Compound; Symmetry; Case; Method; Remark; Result
diamond (C); -; interstitial boron atom; HSE06; "a lower state may be missing; the guest may have taken a host atom's site; this method missed its lab check on levels"; "zero phonon line (electron capture at charge 0) 2.74 eV; relaxation energy (electron capture at charge 0) 0.28 eV; mean phonon energy (electron capture at charge 0) 116 meV; lower bound on the Huang Rhys factor (electron capture at charge 0) 2.4; classical barrier to nonradiative capture (electron capture at charge 0) 5.30 eV; emission peak if radiative (electron capture at charge 0) 2.46 eV"
cubic SrTiO3; Pm-3m; La on Ti's site; r²SCAN with HSE06 band edges; this method missed its lab check on levels; "zero phonon line (electron capture at charge 0) 2.63 eV; relaxation energy (electron capture at charge 0) 1.34 eV; mean phonon energy (electron capture at charge 0) 63 meV; lower bound on the Huang Rhys factor (electron capture at charge 0) 21.4; classical barrier to nonradiative capture (electron capture at charge 0) 0.31 eV; emission width at 300 K (electron capture at charge 0) 0.75 eV"
HfZrO4 (hafnium zirconium oxide); #65; gold on the hafnium site; r²SCAN with HSE06 band edges; -; "zero phonon line (hole capture at charge -2) 2.76 eV; relaxation energy (hole capture at charge -2) 1.00 eV; mean phonon energy (hole capture at charge -2) 66 meV; lower bound on the Huang Rhys factor (hole capture at charge -2) 15.2; classical barrier to nonradiative capture (hole capture at charge -2) 0.76 eV; emission width at 300 K (hole capture at charge -2) 0.66 eV"
zinc-blende GaP; -; iron on the gallium site; DD-RSH-CAM; this method missed its lab check on levels; "zero phonon line (electron capture at charge 0) 1.45 eV; relaxation energy (electron capture at charge 0) 0.13 eV; mean phonon energy (electron capture at charge 0) 34 meV; lower bound on the Huang Rhys factor (electron capture at charge 0) 3.8; classical barrier to nonradiative capture (electron capture at charge 0) 3.29 eV; emission peak if radiative (electron capture at charge 0) 1.32 eV"
tetragonal PbTiO3; -; phosphorus on the lead site; r²SCAN with HSE06 band edges; this method missed its lab check on levels; "zero phonon line (hole capture at charge +2) 1.56 eV; relaxation energy (hole capture at charge +2) 2.20 eV"
α-Si3N4; #159; beryllium on the silicon site, on the 6c site with 4 N neighbours at a mean 1.73 Å; HSE06; -; "zero phonon line (electron capture at charge -1) 4.50 eV; relaxation energy (electron capture at charge -1) 0.86 eV; mean phonon energy (electron capture at charge -1) 96 meV; lower bound on the Huang Rhys factor (electron capture at charge -1) 8.9; classical barrier to nonradiative capture (electron capture at charge -1) 3.89 eV; emission peak if radiative (electron capture at charge -1) 3.65 eV"
tetragonal BaTiO3; #99; cobalt on the titanium site; DD-RSH-CAM; "the perfect host is probably unstable at 0 K; this method missed its lab check on levels"; "zero phonon line (electron capture at charge -1) 2.78 eV; relaxation energy (electron capture at charge -1) 1.43 eV; mean phonon energy (electron capture at charge -1) 75 meV; lower bound on the Huang Rhys factor (electron capture at charge -1) 19.0; classical barrier to nonradiative capture (electron capture at charge -1) 0.32 eV; emission peak if radiative (electron capture at charge -1) 1.35 eV"
ceria (CeO2); -; germanium on the cerium site; r²SCAN with HSE06 band edges; -; "zero phonon line (electron capture at charge +3) 2.79 eV; relaxation energy (electron capture at charge +3) 0.81 eV; mean phonon energy (electron capture at charge +3) 68 meV; lower bound on the Huang Rhys factor (electron capture at charge +3) 11.9; classical barrier to nonradiative capture (electron capture at charge +3) 1.21 eV; emission width at 300 K (electron capture at charge +3) 0.60 eV"
α-quartz SiO2; -; bromine on the oxygen site; r²SCAN with HSE06 band edges; "a charge may not be stable; this method missed its lab check on levels"; "zero phonon line (hole capture at charge 0) 5.41 eV; relaxation energy (hole capture at charge 0) 2.88 eV; mean phonon energy (hole capture at charge 0) 54 meV; lower bound on the Huang Rhys factor (hole capture at charge 0) 53.5; classical barrier to nonradiative capture (hole capture at charge 0) 0.56 eV; emission width at 300 K (hole capture at charge 0) 1.05 eV"
zinc-blende SiC; -; interstitial cobalt atom; r²SCAN with HSE06 band edges; a lower state may be missing; "zero phonon line (hole capture at charge 0) 1.41 eV; relaxation energy (hole capture at charge 0) 0.34 eV; mean phonon energy (hole capture at charge 0) 79 meV; lower bound on the Huang Rhys factor (hole capture at charge 0) 4.3; classical barrier to nonradiative capture (hole capture at charge 0) 0.82 eV; emission width at 300 K (hole capture at charge 0) 0.41 eV"
h-BN; #194; arsenic on the nitrogen site; HSE06; -; "zero phonon line (electron capture at charge +1) 4.91 eV; relaxation energy (electron capture at charge +1) 0.56 eV; mean phonon energy (electron capture at charge +1) 105 meV; classical barrier to nonradiative capture (electron capture at charge +1) 8.47 eV; emission peak if radiative (electron capture at charge +1) 4.35 eV; emission width at 300 K (electron capture at charge +1) 0.58 eV"
Ta3N5 (tantalum nitride); #63; chromium on the tantalum site, on the 8f site with 6 N neighbours at a mean 2.09 Å; HSE06; this method missed its lab check on levels; "zero phonon line (electron capture at charge -1) 1.27 eV; relaxation energy (electron capture at charge -1) 0.73 eV; mean phonon energy (electron capture at charge -1) 73 meV; lower bound on the Huang Rhys factor (electron capture at charge -1) 10.0; classical barrier to nonradiative capture (electron capture at charge -1) 0.10 eV"